Computed values

La3IrGa3Ge2 (P-62m, #189)
functional: r2SCAN
plasma frequency: 2.57 eV
rms Fermi velocity: 4.48 ×10⁵ m/s
resistivity times mean free path: 35.2 ×10⁻¹⁶ Ω m²
lowest plasma frequency: 2.28 eV
highest plasma frequency: 3.06 eV
resistivity times mean free path along best axis: 22.7 ×10⁻¹⁶ Ω m²

Cs2TlYF6 (Fm-3m, #225)
functional: r2SCAN + spin-orbit coupling
valence spin splitting: 0.00 meV
valence spin splitting coefficient α: 0.00 eV Å
conduction spin splitting: 0.00 meV
conduction spin splitting coefficient α: 0.00 eV Å

La6BiP2S3 (C2/m, #12)
functional: r2SCAN+rVV10
width of hyperbolic range: 0.00 eV
mean interband ε2 from 800 to 2500 nm: 5.0

Ag2Pd(SO4)2 (P-1, #2)
functional: r2SCAN
distance to the next valence band: 0.04 eV

TaMoC (C2/m, #12)
functional: r2SCAN
electrons per atom (filled shells, Ta 5d): 3.8
band centre from the Fermi level (filled shells, Ta 5d): -3.45 eV
electrons per atom (filled shells, Mo 4d): 5.1
band centre from the Fermi level (filled shells, Mo 4d): -3.21 eV
electrons per atom (filled shells, C 2p): 3.2
band centre from the Fermi level (filled shells, C 2p): -5.37 eV

Sc4RhZn2In (R-3m, #166)
functional: r2SCAN
field gradient Vzz (In): -4.58 ×10²¹ V/m²
field gradient's asymmetry (In): 0.00
quadrupole coupling size (In): 85.4 MHz
highest NQR line (In): 14.2 MHz

RhIrZnSi (F-43m)
functional: r2SCAN
interband ε2 (3 eV): 14
interband ε2 (5 eV): 7.4

Na2NiSi4O10 (P-1, #2)
functional: r2SCAN+U
site moments (Ni): 1.71 μB